DFT results

According to RPBE ΔSCF on r2SCAN+rVV10 geometries, a surface Cu atom (bonded to 8 Cu, and to C of the adsorbate; 0.1 Å above the adsorbate-free surface's top heavy atom; one of 4 alike) beside intact adsorbed Mo(CO)6 on bare Cu(100) (coverage 0.99 per nm²) (remark: its lab check passed, but had no case like this; at best metastable, as a reacted form is lower) has a core-level Cu 2p3/2 binding energy (from the Fermi level, calibrated to one measured line) of 933.09 eV and a core-level Cu 2p3/2 binding-energy shift (relative to the substrate's own line) of 0.28 eV.